Simulation summary

crystal  symmetry  system  functional  remark  defect formation enthalpy ΔH_f [eV]
BeSrAsH  P4/nmm, #129  neutral O interstitial (Oᵢ), 32-atom cell, chemical potentials of the pure elements  DFT-HSE06  doubtful: it includes the strain energy of another functional's geometry  -3.42
AgCs₂As  Cmcm, #63  neutral antisite Cs on the Ag sublattice (CsAg), 32-atom cell, chemical potentials of the pure elements  DFT-PBEsol  -  1.46
Mo₁₃Ta₂  P1̄, #2  neutral antisite Ta on the Mo sublattice (TaMo) (site 1 of 7), in the molybdenum-rich limit, using a cell of 30 atoms  GAM  doubtful: it includes the strain energy of another functional's geometry  0.04
HfTa2Pt2S10  P-1  neutral Hf interstitial, 30-atom cell, from the pure elements  HSE06+D3(BJ)  doubtful: it includes the strain energy of another functional's geometry  -3.48
PtSrO₃  Cmcm, #63  neutral O vacancy (VO) (4-fold site), 30-atom cell, chemical potentials of the pure elements  MACE-MPA-0 (machine-learned potential)  -  2.74
ordered Cd₀.₅Hg₀.₂₅Zn₀.₂₅S  I4̄, #82  neutral Hg vacancy (VHg), 32-atom cell, chemical potentials of the pure elements  DFT-PBEsol  doubtful  2.99
ordered Zr₀.₅Ti₁.₅VSi₃  Pm, #6  neutral antisite Zr on the Ti sublattice (Zr_Ti) (next to 8 Si, 2 Ti and 2 Zr), 24-atom cell, chemical potentials of the pure elements  DFT-r2SCAN  -  0.16
SnScMg₂  P4/mmm, #123  neutral antisite Sc on the Sn sublattice (ScSn), 32-atom cell, chemical potentials of the pure elements  PET-OMAD-S (machine-learned potential)  -  2.27
Hf2Zn3Ga  Pmm2  neutral Hf vacancy (next to 2 Ga, 2 Hf and 10 Zn), 36-atom cell, from the pure elements  DFT-PBEsol  -  2.65
Hf2ZrTiN2  Amm2  neutral Hf vacancy, 24-atom cell, from the pure elements  r2SCAN+SOC  doubtful: it includes the strain energy of another functional's geometry  3.83
AlCrF₆  R3̄, #148  neutral Cu interstitial (Cuᵢ), 32-atom cell, chemical potentials of the pure elements  DFT-HSE06  doubtful: it includes the strain energy of another functional's geometry  3.74
Ru₂BiScO₆  R3, #146  neutral O vacancy (VO) (3-fold site), 30-atom cell, chemical potentials of the pure elements  DFT-PBEsol  doubtful: it relaxed to a cell whose proportions differ from the given one's by over 8%  3.30
Al₂Ta₃Zr₃C₄  P3m1, #156  neutral Zr vacancy (VZr) (site 1 of 3), 36-atom cell, chemical potentials of the pure elements  PET-OMat-S (machine-learned potential)  -  4.86
CoFe₇  Pmmm, #47  neutral Fe vacancy (VFe) (site 1 of 5), in the cobalt-rich limit, using a cell of 32 atoms  PET-OMat-S (machine-learned potential)  -  2.23
Zn₂Cu₃Ta  P4/mmm, #123  neutral H interstitial (Hᵢ), 24-atom cell, chemical potentials of the pure elements  DFT-HSE06  doubtful: it includes the strain energy of another functional's geometry  -0.26
MnTiO₄  Cccm, #66  neutral Ti vacancy (VTi), 36-atom cell, chemical potentials of the pure elements  r2SCAN+rVV10  doubtful: it includes the strain energy of another functional's geometry  14.46
Ga₄N₂PAs  Pm, #6  neutral P vacancy (VP), 32-atom cell, chemical potentials of the pure elements  PBEsol+D3(BJ)  doubtful: it includes the strain energy of another functional's geometry  0.59
ordered Ga₀.₂₅Al₀.₇₅As  P3m1, #156  neutral antisite Ga on the As sublattice (GaAs) (site 7 of 8), 64-atom cell, chemical potentials of the pure elements  DFT-r2SCAN  doubtful  3.10
ordered SrPd₂Ga₁.₅Al₀.₅  P4̄m2, #115  neutral antisite Pd on the Ga sublattice (PdGa) (4-fold site), 40-atom cell, chemical potentials of the pure elements  DFT-HSE06  doubtful: it includes the strain energy of another functional's geometry  0.23
Ge₆SnSe₈  -  neutral Se vacancy (VSe) (next to 2 Ge and 1 Sn) in a sheet, 30-atom cell, chemical potentials of the pure elements  DFT-r2SCAN  doubtful: it includes the strain energy of another functional's geometry  1.38
Ti₃VC₃N  R3m, #160  neutral C vacancy (Vac_C) (site 1 of 3), 32-atom cell, chemical potentials of the pure elements  DFT-PBEsol  -  1.01
WV₆Ge  Pm3̄, #200  neutral antisite W on the vanadium sublattice (W_V), 32-atom cell, chemical potentials of the pure elements  SevenNet-l3i5 (machine-learned potential)  -  0.04
AlTa₅Si₂  I4/mcm, #140  neutral H interstitial (Hᵢ), 32-atom cell, chemical potentials of the pure elements  PET-MAD-S 1.6 (machine-learned potential)  -  -0.31
MnPd3  P63/mmc  neutral Mn vacancy, 24-atom cell, Mn-rich  DFT-r2SCAN  -  2.72
AgKRbP  Amm2, #38  neutral Ag vacancy (VAg), 32-atom cell, chemical potentials of the pure elements  DFT-HSE06  doubtful: it includes the strain energy of another functional's geometry  1.84
KH2CoPO5  Pmn21  neutral P-on-Co antisite, 40-atom cell, from the pure elements  DFT-r2SCAN  doubtful  2.31
ZnZr₄N₃  P6₃/mmc, #194  neutral Zn vacancy (VZn), 48-atom cell, chemical potentials of the pure elements  DFT-PBEsol  -  2.16
InCu₂Pd  P4/mmm, #123  neutral antisite Cu on the Pd sublattice (CuPd), 32-atom cell, chemical potentials of the pure elements  DFT-PBEsol  -  1.01
CuTi₅Sb₂  C2/c, #15  neutral Ti vacancy (VTi) (15-fold site), 32-atom cell, chemical potentials of the pure elements  DFT-HSE06  doubtful: it includes the strain energy of another functional's geometry  2.20
ordered In₀.₆₂₅Al₀.₃₇₅As  Pm, #6  neutral In vacancy (VIn) (site 5 of 5), 32-atom cell, chemical potentials of the pure elements  DFT-PBEsol  doubtful  3.19
Cr₃Nb₂Si  R3̄m, #166  neutral antisite Cr on the Si sublattice (CrSi), 24-atom cell, chemical potentials of the pure elements  DFT-PBEsol  -  2.00
Si₁₅C  Cmm2, #35  neutral Cu interstitial (Cuᵢ), in the silicon-rich limit, using a cell of 32 atoms  DFT-r2SCAN  -  1.45